DFT results

- Mg₅Y₄Sr [P4/mmm]: r2SCAN number of electrons in occupied 4d states per Y atom 2.5, Y 4d-band center vs. EF (occupied states) -1.06 eV
- Ga₂Au₂YSr [P-3m1]: r2SCAN number of electrons in occupied 4p states per Ga atom 2.7, Ga 4p-band center vs. EF (occupied states) -2.20 eV
- C₂₈H₂₂Ag₂Cl₂O₈ [P-1]: r2SCAN+rVV10 number of electrons in occupied 4d states per Ag atom 9.8, band center ε_4d − E_VBM of occupied Ag states -2.87 eV, number of electrons in occupied 1s states per H atom 0.7, band center ε_1s − E_VBM of occupied H states -6.28 eV, number of electrons in occupied 2p states per C atom 2.9, band center ε_2p − E_VBM of occupied C states -5.21 eV
- UFr₂O₂S₂ [C2/m]: r2SCAN+rVV10 number of electrons in occupied 6d states per U atom 2.3, band center ε_6d − E_VBM of occupied U states -3.80 eV, number of electrons in occupied 5f states per U atom 2.7, band center ε_5f − E_VBM of occupied U states -2.05 eV, number of electrons in occupied 2p states per O atom 4.4, band center ε_2p − E_VBM of occupied O states -3.40 eV
- NH₄CdCl₃ [Pnma]: r2SCAN+rVV10 number of electrons in occupied 2p states per N atom 4.2, band center ε_2p − E_VBM of occupied N states -7.20 eV, number of electrons in occupied 1s states per H atom 0.5, band center ε_1s − E_VBM of occupied H states -7.20 eV, number of electrons in occupied 4d states per Cd atom 10, band center ε_4d − E_VBM of occupied Cd states -6.31 eV
- CsK2(CO3)2 [C2/m]: r2SCAN number of electrons in occupied 2p states per O atom 4.7, O 2p-band center vs. EF (occupied states) -3.16 eV
- Fe₄Be₃Si₃O₁₂Se [P2]: r2SCAN+U number of electrons in occupied 3d states per Fe atom 6.2, band center ε_3d − E_VBM of occupied Fe states -3.47 eV, number of electrons in occupied 3p states per Si atom 0.9, band center ε_3p − E_VBM of occupied Si states -5.98 eV, number of electrons in occupied 2p states per O atom 5.2, band center ε_2p − E_VBM of occupied O states -4.52 eV
- GaInTe [P3m1]: r2SCAN+rVV10 number of electrons in occupied 5s states per Te atom 1.7, Te 5s-band center vs. EF (occupied states) -11.73 eV, number of electrons in occupied 5p states per Te atom 4.2, Te 5p-band center vs. EF (occupied states) -3.44 eV
- GaNb₆C₄ [Cmcm]: r2SCAN number of electrons in occupied 4d states per Nb atom 4.0, Nb 4d-band center vs. EF (occupied states) -3.61 eV, number of electrons in occupied 4s states per Ga atom 1.1, Ga 4s-band center vs. EF (occupied states) -7.37 eV, number of electrons in occupied 4p states per Ga atom 2.3, Ga 4p-band center vs. EF (occupied states) -3.01 eV
- GaFeIr₂ [I4/mmm]: r2SCAN number of electrons in occupied 4p states per Ga atom 2.5, Ga 4p-band center vs. EF (occupied states) -5.22 eV
- BiPd₂Ca [Pmmn]: r2SCAN number of electrons in occupied 4d states per Pd atom 9.5, Pd 4d-band center vs. EF (occupied states) -2.72 eV, number of electrons in occupied 6s states per Bi atom 1.8, Bi 6s-band center vs. EF (occupied states) -11.37 eV, number of electrons in occupied 6p states per Bi atom 3.8, Bi 6p-band center vs. EF (occupied states) -3.16 eV
- RhNi₃Fe [Cmcm]: r2SCAN number of electrons in occupied 3d states per Fe atom 6.5, Fe 3d-band center vs. EF (occupied states) -3.39 eV, number of electrons in occupied 3d states per Ni atom 8.8, Ni 3d-band center vs. EF (occupied states) -2.28 eV, number of electrons in occupied 4d states per Rh atom 8.4, Rh 4d-band center vs. EF (occupied states) -3.07 eV
- AgMn(PO4)2 [P-1]: r2SCAN+U number of electrons in occupied 2p states per O atom 5.0, band center ε_2p − E_VBM of occupied O states -3.05 eV
- RuErSi [Pnma]: r2SCAN number of electrons in occupied 5d states per Er atom 2.1, Er 5d-band center vs. EF (occupied states) -2.51 eV, number of electrons in occupied 4d states per Ru atom 7.5, Ru 4d-band center vs. EF (occupied states) -2.29 eV, number of electrons in occupied 3p states per Si atom 2.8, Si 3p-band center vs. EF (occupied states) -3.26 eV
- YLaBa₂S₄ [P2/m]: r2SCAN+rVV10 number of electrons in occupied 5p states per Ba atom 6.0, Ba 5p-band center vs. EF (occupied states) -14.26 eV, number of electrons in occupied 5d states per La atom 2.1, number of electrons in occupied 4f states per La atom 0.2, La 4f-band center vs. EF (occupied states) -3.16 eV, number of electrons in occupied 4d states per Y atom 2.0
- Ga₃V₄Zr₂C₃ [C2/c]: r2SCAN number of electrons in occupied 4p states per Ga atom 2.4, Ga 4p-band center vs. EF (occupied states) -3.64 eV, number of electrons in occupied 2p states per C atom 3.3, C 2p-band center vs. EF (occupied states) -4.27 eV